Q: What does PBEsol give for Bi2SbAs [Pm]?
A: The energy of mixing ΔE_mix (reference states: BiSb and BiAs, both in space group R3m) is 25.56 meV/atom.

Task: estimate the RPBE+D3 result for rhombohedral Bi4Sb3As [R3m, No. 160] (remark: doubtful: it includes the strain energy of another functional's geometry).
Answer: energy of mixing ΔE_mix (reference states: BiSb and BiAs, both in space group R3m) 14.01 meV/atom